DFT results

| Compound | Space group | System | Method | Remark | Result |
|---|---|---|---|---|---|
| CoPtNi2Si4 | Pm, monoclinic | - | GGA-PBEsol | - | density of states within about 0.2 eV of the Fermi level 0.273 states/eV per atom |
| tungsten digermanide (WGe2) | I4/mmm, tetragonal | - | GGA-PBE | - | density of states within about 0.2 eV of the Fermi level 0.276 states/eV per atom; mean Fermi velocity 4.633 10⁵ m/s |
| WPCl | P-6m2, hexagonal | - | r2SCAN+rVV10 | - | density of states within about 0.2 eV of the Fermi level 0.589 states/eV per atom |
| Au2PbSnS5 | P3m1 | - | rev-vdW-DF2 | - | density of states within about 0.2 eV of the Fermi level 0.544 states/eV per atom |
| indium arsenide (InAs) | Immm, orthorhombic | on the lattice of InSb | revPBE | - | density of states within about 0.2 eV of the Fermi level 0.449 states/eV per atom; mean Fermi velocity 10.20 10⁵ m/s |
| Au3Ag3Sn2 | Pm, monoclinic | +4.5% shear strain between [001] and [010] | GGA-PBEsol | doubtful | density of states within about 0.2 eV of the Fermi level 0.310 states/eV per atom |
| FePdCo2 | I4/mmm, tetragonal | +2.4% biaxial strain in the (001) plane | r²SCAN | - | density of states within about 0.2 eV of the Fermi level 0.730 states/eV per atom; mean Fermi velocity 3.949 10⁵ m/s; spin polarisation near the Fermi level -66.32 %; largest spin moment on one atom 3.046 μB; energy relative to the unstrained cell 7.749 meV/atom; mean in-plane stress, positive in tension 3.899 GPa |
| CaBe2Ge2 | P4/nmm, tetragonal | - | r²SCAN | - | density of states within about 0.2 eV of the Fermi level 0.121 states/eV per atom |